Computed values

HISS predicts that the (010) orthorhombic Al4 Ca2 Cu1 Pd1 surface (Amm2) (4.2 Å slab) (remark: doubtful) has a DOS within ~0.2 eV of E<sub>F</sub> of 0.417 states/eV per atom.
HSE06 predicts that the (101) tetragonal Au4 Ca5 In1 surface (P4/mmm) (10.5 Å slab) has a DOS within ~0.2 eV of E<sub>F</sub> of 0.502 states/eV per atom.
PBEsol gives tetragonal In1 Pu2 Rh2 (P4/mbm) a DOS within ~0.2 eV of E<sub>F</sub> of 2.723 states/eV per atom, a spin polarization ratio near the Fermi energy of 82.16 % and a largest local spin magnetic moment μ<sub>spin</sub> of 4.561 μB.
r²SCAN gives the (101) surface of Ta4VMo (P4/mmm) (12.1 Å film) a DOS within ~0.2 eV of E<sub>F</sub> of 1.067 states/eV per atom.
optPBE-vdW predicts that Ti3WIr2 (P4/mmm) has a DOS within ~0.2 eV of E<sub>F</sub> of 0.668 states/eV per atom.
r²SCAN gives the (100) perovskite CaFeO<sub>3</sub> surface (Pnma) (7.9 Å slab) a DOS within ~0.2 eV of E<sub>F</sub> of 0.097 states/eV per atom, a spin polarization ratio near the Fermi energy of 99.20 % and a largest local spin magnetic moment μ<sub>spin</sub> of 3.341 μB.
r2SCAN+SOC gives the (010) monoclinic La1 N2 surface (C2/c) (8.2 Å slab) a DOS within ~0.2 eV of E<sub>F</sub> of 0.572 states/eV per atom.
PBEsol gives the (110) monoclinic Ag8 Au2 Zn1 surface (C2/m) (7.8 Å slab) (remark: doubtful) a DOS within ~0.2 eV of E<sub>F</sub> of 0.285 states/eV per atom.
rMS-RPBEl predicts that the (11-20) rhombohedral Ba1 Pt1 Sr1 Zn1 surface (R3m) (8.9 Å slab) has a DOS within ~0.2 eV of E<sub>F</sub> of 0.512 states/eV per atom.
optB88-vdW gives rhombohedral Pt3 Ru2 (R-3m) a DOS within ~0.2 eV of E<sub>F</sub> of 1.051 states/eV per atom.
vdW-DF3-opt2 predicts that the (110) surface of ZrW4Mo5 (P4/mmm) (6.7 Å film) (remark: doubtful) has a DOS within ~0.2 eV of E<sub>F</sub> of 1.053 states/eV per atom.
PBEsol+SOC predicts that FeRh2Sn (I4/mmm) has a DOS within ~0.2 eV of E<sub>F</sub> of 0.819 states/eV per atom, a largest local spin magnetic moment μ<sub>spin</sub> of 3.070 μB and a largest single-atom μ<sub>orb</sub> (magnitude) of 0.097 μB.
r2SCAN+rVV10 gives the (101) tetragonal Fe5 Ir1 surface (P4/mmm) (10.7 Å slab) a DOS within ~0.2 eV of E<sub>F</sub> of 0.563 states/eV per atom, a spin polarization ratio near the Fermi energy of -40.03 % and a largest local spin magnetic moment μ<sub>spin</sub> of 3.306 μB.
HSE06 predicts that the (101) surface of Ba2Sr4Bi3O2 (I4/mmm) (9.9 Å film) has a DOS within ~0.2 eV of E<sub>F</sub> of 0.585 states/eV per atom.
r²SCAN gives the (100) surface of LaCoAl (P21/c) (9.4 Å film) a DOS within ~0.2 eV of E<sub>F</sub> of 0.787 states/eV per atom.
HSE06 predicts that the (110) tetragonal Ir1 Pt1 Sc2 surface (P4/mmm) (6.8 Å slab) (remark: doubtful) has a DOS within ~0.2 eV of E<sub>F</sub> of 0.482 states/eV per atom.
PBEsol gives a thin film exposing the (001) face of Mo1 Pt2 (approximately 12 Å thick) a DOS within ~0.2 eV of E<sub>F</sub> of 0.852 states/eV per atom.
r²SCAN gives a (110) film of YAlSi (about 7 Å thick (on the ordered crystal's own axes), with In for the outermost Al) a DOS within ~0.2 eV of E<sub>F</sub> of 0.436 states/eV per atom.
r²SCAN gives a thin film exposing the (010) face of Ni2 Pt1 (approximately 11 Å thick) a DOS within ~0.2 eV of E<sub>F</sub> of 1.034 states/eV per atom, a spin polarization ratio near the Fermi energy of -76.73 % and a largest local spin magnetic moment μ<sub>spin</sub> of 0.960 μB.
PBEsol gives monoclinic Ag1 Pd3 Zn1 (C2/m) a DOS within ~0.2 eV of E<sub>F</sub> of 0.415 states/eV per atom, a Voigt–Reuss–Hill shear modulus of 47.76 GPa, an E<sub>VRH</sub> of 130.8 GPa, a Hill-averaged Poisson ratio of 0.369, an aggregate compressional wave velocity V<sub>P</sub> of 4.543 km/s and a transverse sound velocity v<sub>t</sub> of the polycrystalline aggregate of 2.067 km/s.
HISS predicts that the (101) tetragonal Ca1 Cu4 Mg2 surface (I4/mcm) (11.1 Å slab) has a DOS within ~0.2 eV of E<sub>F</sub> of 0.319 states/eV per atom.
PBEsol gives the (110) tetragonal Ag1 Mg2 Y3 surface (P4/mmm) (5.2 Å slab) (remark: doubtful) a DOS within ~0.2 eV of E<sub>F</sub> of 1.392 states/eV per atom.
r²SCAN gives the (100) tetragonal Ag1 Au3 In5 surface (I-4m2) (6.9 Å slab) (remark: doubtful) a DOS within ~0.2 eV of E<sub>F</sub> of 0.352 states/eV per atom.
r2SCAN+SOC gives tetragonal Ni2 Si2 Yb1 (I4/mmm) a DOS within ~0.2 eV of E<sub>F</sub> of 2.337 states/eV per atom.
PBEsol predicts that the (010) orthorhombic Hf1 Pt1 Si2 surface (Pmn2<sub>1</sub>) (11.4 Å slab) (remark: doubtful) has a DOS within ~0.2 eV of E<sub>F</sub> of 0.369 states/eV per atom.
PBEsol predicts that the (010) orthorhombic Au4 Ge1 Zn1 surface (Fddd) (11.3 Å slab) has a DOS within ~0.2 eV of E<sub>F</sub> of 0.422 states/eV per atom.
HSE06 predicts that the (10-10) hexagonal Cu1 Fe3 Sc2 surface (P6<sub>3</sub>/mmc) (12.5 Å slab) has a DOS within ~0.2 eV of E<sub>F</sub> of 0.438 states/eV per atom, a spin polarization ratio near the Fermi energy of -11.65 % and a largest local spin magnetic moment μ<sub>spin</sub> of 3.135 μB.
HSEsol gives orthorhombic Ag1 Se1 Y2 (Cmcm) a DOS within ~0.2 eV of E<sub>F</sub> of 0.431 states/eV per atom.
PBEsol predicts that the (110) tetragonal Ca1 Ni5 Sc4 surface (P4/mmm) (6.7 Å slab) has a DOS within ~0.2 eV of E<sub>F</sub> of 0.672 states/eV per atom.
PBEsol predicts that the (100) tetragonal Co1 Rh1 Ta1 Zn1 surface (I-4m2) (8.0 Å slab) has a DOS within ~0.2 eV of E<sub>F</sub> of 0.771 states/eV per atom.
optB88-vdW predicts that orthorhombic Ba1 Bi1 Pd1 Sb1 (Cmcm) has a DOS within ~0.2 eV of E<sub>F</sub> of 0.344 states/eV per atom.
PBEsol predicts that the (10-10) surface of PtTe (P63/mmc) (11.0 Å film) has a DOS within ~0.2 eV of E<sub>F</sub> of 0.515 states/eV per atom.